Calculated properties

When Ni2Co3S8 in P63mc is calculated with r2SCAN meta-GGA, the bulk modulus of elasticity is 106 GPa.

We ran r2SCAN+rVV10 on C16H12CuN8 in C2/c and found that its bulk modulus of elasticity is 13.8 GPa.

When Ca5Nb4O15 in P-3m1 is calculated with r2SCAN meta-GGA, the bulk modulus of elasticity is 134 GPa.

We ran r2SCAN meta-GGA on Ba4YMg5 in P4/mmm and found that its bulk modulus of elasticity is 20.0 GPa.